DFT results

When La3Sb (space group Pm-3m) is calculated with GGA-PBEsol, the formation energy is -0.67 eV/atom.

We ran PET-OMat-S (machine-learned potential) on MoIr4Cu3Al4 (space group C2) and found that its formation energy is -0.33 eV/atom.

When Sc6ZnTe2 (space group P-62m) is calculated with DFT-LDA (remark: doubtful: it includes the strain energy of another functional's geometry), the formation energy is -0.70 eV/atom.

When MgAu2Ga (space group P63/mmc) is calculated with vdW-DF-cx (remark: doubtful: it includes the strain energy of another functional's geometry), the formation energy is -0.40 eV/atom.